DFT results

ωB97M-V/SMD//B3LYP-D4 with no outer waters predicts that TeO₂(C₂H₄NO₂)₂(OH)⁻ (aq) (distorted octahedral, singlet, ligand bound by 2 amine N and 1 carboxyl O; ligand, in any protonation state: glycinate) has an IAO charge on Te of 2.64 e, a mean intrinsic atomic orbital charge per glycinate ligand of -0.45 e, an average IAO charge per oxo ligand of -1.12 e, an IAO partial charge of the OH ligand of -0.49 e and a highest IAO charge on any H atom of 0.412 e.